Compound; Space group; Method; CB valley factor
Mg2Si; Fm-3m; PBEsol, with HSE06's band energies; 3.1